First-principles data

When ordered RuAs₁.₅P₀.₅ (Pm, no. 6) (-2.4% equibiaxial strain in (001)) is calculated with HSE06 hybrid DFT, the volume per atom is 15.3 Å^3/atom.

When Sc4In3Te (Cmmm) is calculated with HSE06 hybrid DFT, the average DOS within approximately ±0.2 eV of the Fermi level is 0.505 states/eV per atom.

When ilmenite CdSnO3 (R-3) (+2.4% uniaxial strain along [1-100]) is calculated with r2SCAN+D3(BJ)-ATM (remark: doubtful), the hole conductivity effective mass (directional harmonic mean) is 3.157 m_e.

We ran WC on LaGa₂Si₂ (P3̄m1, no. 164) and found that its bulk modulus is 75 GPa.